formula, space group, system, functional, remark, result
Y3AlTe6, R-3, -, DFT-HSE06, -, atomic volume 32 Å³/atom
iron bismuth lead oxide FeBi2PbO6, "R3, no. 146", R3 atomic arrangement with 29% mixed pairs, DFT-PBEsol, "doubtful: the cells may be in different spin or electronic states, so their differences needn't come from the stated change", energy per atom referenced to the R3-ordered phase with 100% unlike pairs -18.28 meV/atom
Pb2SnCdTe4, R3m, R3m order with 20% unlike pairs, DFT-HSE06, -, calculated bandgap 0.6 eV
gallium aluminum phosphide GaAl2P3, "Cc, no. 9", uniaxially strained by +1% along [100], DFT (LDA), -, calculated minimum direct band gap 1.799 eV
CuInSn2O6, R3, "-4.5% uniaxial strain along [0001], other dimensions held", DFT (LDA), -, density of states N(E) averaged over approximately EF ± 0.2 eV 0.725 states/eV per atom
GaNb2C MAX phase, -, -, PBEsol+DMFT, -, highest long-lived on-site d-electron moment in the paramagnetic (PM) phase 0.000 μB; instantaneous d-shell moment (maximum over sites) 1.694 μB; quasiparticle mass enhancement factor m*/mb 1.083
C7H3ClN2O2, P-1, at 1.5 GPa, GW (G0W0 from HSE06), -, calculated minimum direct band gap 5.804 eV
In5As2P2Sb, "P1, no. 1", P1 atomic arrangement with 44% mixed pairs, DFT-HSE06, -, atomic volume 28 Å³/atom